Compound & Space group & Functional & Result \\
\hline
CsTi$_{3}$Si$_{2}$O(PO$_{4}$)$_{6}$ & C2/c & r2SCAN+U & single-crystal elastic constant C44 29.9 GPa; single-crystal elastic constant C55 18.2 GPa; single-crystal elastic constant C66 51.0 GPa; single-crystal elastic constant C15 -0.5 GPa; single-crystal elastic constant C25 3.8 GPa; single-crystal elastic constant C35 7.4 GPa \\
Eu$_{5}$SiO$_{4}$Cl$_{6}$ & C2/c & r²SCAN & single-crystal elastic constant C11 58.3 GPa; single-crystal elastic constant C12 24.4 GPa; single-crystal elastic constant C13 25.4 GPa; single-crystal elastic constant C22 77.8 GPa; single-crystal elastic constant C23 42.3 GPa; single-crystal elastic constant C33 89.9 GPa \\
DyPdGa & Pnma & r²SCAN & single-crystal elastic constant C44 44.7 GPa; single-crystal elastic constant C55 11.5 GPa; single-crystal elastic constant C66 20.7 GPa \\
BaV$_{2}$SiO$_{8}$ & C2/m & r²SCAN & single-crystal elastic constant C11 83.8 GPa; single-crystal elastic constant C12 53.0 GPa; single-crystal elastic constant C13 32.5 GPa; single-crystal elastic constant C22 207 GPa; single-crystal elastic constant C23 54.0 GPa; single-crystal elastic constant C33 121 GPa \\
Cu2Mn3O8 & C2/m & r2SCAN+U & single-crystal elastic constant C44 91.5 GPa; single-crystal elastic constant C55 71.2 GPa; single-crystal elastic constant C66 51.7 GPa; single-crystal elastic constant C15 31.3 GPa; single-crystal elastic constant C25 3.3 GPa; single-crystal elastic constant C35 -20.2 GPa \\
Ba$_{2}$Al$_{2}$As$_{3}$ & C2/m & r2SCAN+rVV10 & single-crystal elastic constant C44 15.2 GPa; single-crystal elastic constant C55 24.4 GPa; single-crystal elastic constant C66 18.3 GPa; single-crystal elastic constant C15 -4.2 GPa; single-crystal elastic constant C25 1.8 GPa; single-crystal elastic constant C35 1.2 GPa \\
K$_{3}$Na$_{2}$LiTeO$_{6}$ & Cc & r²SCAN & single-crystal elastic constant C44 18.4 GPa; single-crystal elastic constant C55 53.4 GPa; single-crystal elastic constant C66 26.9 GPa; single-crystal elastic constant C15 6.2 GPa; single-crystal elastic constant C25 -0.1 GPa; single-crystal elastic constant C35 1.6 GPa \\
ZnIn$_{2}$TeSe$_{3}$ & P1 & r2SCAN+rVV10 & single-crystal elastic constant C24 -3.9 GPa; single-crystal elastic constant C25 0.4 GPa; single-crystal elastic constant C26 3.4 GPa; single-crystal elastic constant C34 -3.9 GPa; single-crystal elastic constant C35 -4.0 GPa; single-crystal elastic constant C36 0.9 GPa \\